At the HSE06 ΔSCF level, an In atom (bonded to 4 O at 2.12 to 2.16 Å and 1 S at 2.48 Å; bonded to the added S; 0.8 Å into the amorphous InGaZnO4 from the interface) at an O vacancy with added S (charge 0; 1.5 Å into the amorphous InGaZnO4 from the interface) in a stack of amorphous SiO2 film on amorphous InGaZnO4 (remark: atoms' shifts narrowly missed their lab check; one small model of the interface) shows a defect-induced shift in the In 3d binding energy of the same atom of 0.07 eV.

According to r2SCAN ΔSCF, an In atom (with a share of the trapped electrons; neighbours O at 2.17, 2.24, 2.25 and 2.26 Å; nearest metal In at 2.86 Å; 1.8 Å from the defect) at an O vacancy with one H 2.1 Å away (charge -1; as H on metal; the missing O was bonded to 3 In; the metals nearest to the vacant site are In at 1.7 Å, In at 1.8 Å, In at 2.2 Å, In at 3.6 Å and In at 3.9 Å) in amorphous In-Zn-O with In:Zn = 5:1 (remark: not checked against measurements; a learned potential made the glass; the structure isn't a minimum in HSE06; metals trap two of the electrons, and in HSE06 such forms are almost never as stable as charge +1; without the cell's charged background, about 0.2 eV higher per unit of positive charge) has an In 3d core-level shift (CLS) from the mean In binding energy in the pristine film of 0.04 eV.

At the r2SCAN ΔSCF level, an In atom (neighbours O at 2.13, 2.15, 2.19 and 2.20 Å; H at 1.74 Å; nearest metal Zn at 3.15 Å; 1.74 Å from the defect) at an O vacancy holding two H (charge 0; as two H on metals; the missing O was bonded to 1 In and 2 Zn; nearest metals Zn at 2.0 Å, In at 2.1 Å, Zn at 2.3 Å, In at 3.4 Å and In at 3.4 Å) in amorphous In-Zn oxide (In:Zn = 2:1) (remark: not checked against measurements; a learned potential made the glass) shows an In 3d core-level shift (CLS) from the mean In binding energy in the pristine film of 0.02 eV.

At the r2SCAN ΔSCF level, a pair made of an oxygen-on-phosphorus substitution and antisite phosphorus on the indium sublattice in zinc-blende indium monophosphide (space group F-43m) (charge +3, atom: In with 3 P at 2.50 to 2.51 Å, 2.9 Å from the defect) (remark: such values missed their lab check, which had only other elements; one k-point can split like atoms by about 0.3 eV) shows an In 3d core-level shift relative to the perfect crystal of 1.17 eV, an In 3d BE shift due to initial-state effects, relative to the perfect lattice of 1.19 eV and a screening contribution to the In 3d binding-energy shift with respect to the pristine crystal of -0.02 eV.

According to LAK ΔSCF on r2SCAN geometries, an In atom (with a share of the trapped electrons; neighbours O at 2.05, 2.22, 2.23, 2.39 and 2.42 Å; nearest metal In at 2.95 Å; 4.48 Å from the defect) at interstitial H (charge -1; as a hydroxyl; nearest metals Ga at 2.3 Å, In at 2.7 Å, In at 2.8 Å, In at 2.9 Å and In at 3.1 Å) in amorphous In-Ga-O with In:Ga = 3:1 (remark: not checked against measurements; a learned potential made the glass; metals trap two of the electrons, and in HSE06 such forms are almost never as stable as charge +1; includes a lasting rearrangement of the glass; without the cell's charged background, about 0.2 eV higher per unit of positive charge) has an In 3d core-level shift (CLS) from the mean In binding energy in the pristine film of -0.14 eV.

At the HSE06 ΔSCF on r2SCAN geometries level, an In atom (neighbours O at 2.08, 2.10, 2.12 and 2.15 Å; H at 1.98 Å; nearest metal Zn at 2.82 Å; 1.98 Å from the defect) at an O vacancy holding one H (charge +1; as H on metal; the missing O was bonded to 2 In, 1 Ga and 1 Zn; nearest metals In at 2.0 Å, In at 2.1 Å, Ga at 2.7 Å, Zn at 2.9 Å and Zn at 3.0 Å) in amorphous In-Ga-Zn oxide (In:Ga:Zn = 3:2:1) (remark: not checked against measurements; a learned potential made the glass; without the cell's charged background, about 0.2 eV higher per unit of positive charge) shows an In 3d core-level shift (CLS) from the mean In binding energy in the pristine film of -0.25 eV.